DFT results

With PET-MAD-S 1.6 (machine-learned potential), we obtain for Pb5HgS6 (space group C2/m) (-1.6% biaxial strain in the (001) plane) a strain energy per atom of 3.154 meV per atom and an average in-plane stress (σxx + σyy)/2 (tensile > 0) of -1.225 GPa.
With PET-OMat-S+D3(BJ) (machine-learned potential), we obtain for ordered GaTe₀.₅Se₀.₅ (space group P6₃mc) ((0001) in-plane biaxial strain of -0.8%) a strain energy per atom of 1.042 meV per atom and an average in-plane stress (σxx + σyy)/2 (tensile > 0) of -0.780 GPa.
With optB86b-vdW, we obtain for hexagonal lanthanum oxysulfide ((0001) in-plane biaxial strain of +4.5%) a strain energy per atom of 38.91 meV per atom and an average in-plane stress (σxx + σyy)/2 (tensile > 0) of 6.573 GPa.
Calculations on selenium monosulfide (space group P1) ((001) plane strained biaxially by +3%, remaining dimensions unchanged) with PET-MAD-S 1.6+D3(BJ) (machine-learned potential) (remark: doubtful: it relaxed to a cell whose proportions differ from the given one's by over 8%) yield a strain energy per atom of 2.070 meV per atom and an average in-plane stress (σxx + σyy)/2 (tensile > 0) of 0.374 GPa.
Calculations on In₆Mg₂SrBa (space group C222) ((001) in-plane biaxial strain of -3%) with PET-OMat-S (machine-learned potential) yield a strain energy per atom of 11.86 meV per atom and an average in-plane stress (σxx + σyy)/2 (tensile > 0) of -2.215 GPa.
Calculations on In₂Mg (space group I4/mmm) (ε_[110] = +4.5%, uniaxial) with PBEsol (remark: doubtful) yield a strain energy per atom of 2.439 meV per atom.
With PBEsol, we obtain for Zn7HgSe7Te (space group P3m1) (+2% uniaxial strain along [0001]) a strain energy per atom of 2.760 meV per atom and an applied uniaxial stress (σ > 0 for tension) of 1.898 GPa.
Calculations on IrFeV₄Ta₂ (space group Pm) (uniaxial ε_[010] = +1%, ε⊥ = 0) with PET-OMat-S (machine-learned potential) yield a strain energy per atom of 1.694 meV per atom and an applied uniaxial stress (σ > 0 for tension) of 3.717 GPa.
Calculations on ordered GaP₀.₂As₀.₈ (space group Imm2) ((001) in-plane biaxial strain of +1.5%) with r²SCAN yield a strain energy per atom of 3.799 meV per atom and an average in-plane stress (σxx + σyy)/2 (tensile > 0) of 1.845 GPa.
Calculations on Hg₅MgTe₆ (space group P3m1) (ε_[11-20] = +1.5%, uniaxial) with PBEsol+D3(BJ) yield a strain energy per atom of 1.012 meV per atom and an applied uniaxial stress (σ > 0 for tension) of 0.654 GPa.
Calculations on L12 Co₃Ta (ε_[111] = -1.5%, uniaxial) with EAM (force field) yield a strain energy per atom of 2.574 meV per atom and an applied uniaxial stress (σ > 0 for tension) of -4.435 GPa.
With PBEsol, we obtain for ZrCu₂Sr₂Se₅ (space group C2/m) (ε_[010] = +3%, uniaxial) a strain energy per atom of 5.921 meV per atom and an applied uniaxial stress (σ > 0 for tension) of 2.848 GPa.
With PET-OMAD-S (machine-learned potential), we obtain for BiHgBaNa (space group F-43m) ((111) in-plane biaxial strain of +0.5%) a strain energy per atom of 0.247 meV per atom and an average in-plane stress (σxx + σyy)/2 (tensile > 0) of 0.227 GPa.
With SevenNet-l3i5 (machine-learned potential), we obtain for UNi2In (space group Fm-3m) (+1.2% biaxial strain in the (001) plane) a strain energy per atom of 2.606 meV per atom and an average in-plane stress (σxx + σyy)/2 (tensile > 0) of 2.055 GPa.
With PET-OMat-S (machine-learned potential), we obtain for stannite HgCu₂GeS₄ (space group I-42m) ((100) in-plane biaxial strain of -2%) a strain energy per atom of 3.524 meV per atom and an average in-plane stress (σxx + σyy)/2 (tensile > 0) of -1.380 GPa.
Calculations on Al₂Ga₂NP₃ (space group P3m1) (ε_[0001] = +3%, uniaxial) with GFN1-xTB (tight binding) yield a strain energy per atom of 6.723 meV per atom and an applied uniaxial stress (σ > 0 for tension) of 3.558 GPa.